We ran r²SCAN+D3(BJ) on Na2AgAl3O6 (No. 12) (C2/m order with 56% unlike pairs) and found that its formation energy per atom is -2.57 eV per atom.

We ran HSEsol on GdScO3 (No. 156) and found that its total magnetic moment per atom is 1.40 Bohr magnetons per atom.

When Ag (No. 166) is calculated with optB88-vdW, the density of electronic states g(E) within roughly 0.2 eV on either side of the Fermi level is 0.283 states/eV per atom and the average Fermi velocity is 13.28 10⁵ m/s.

We ran DFT-PBE on TiNiAl (No. 38) and found that its total magnetic moment per atom is 0.17 Bohr magnetons per atom.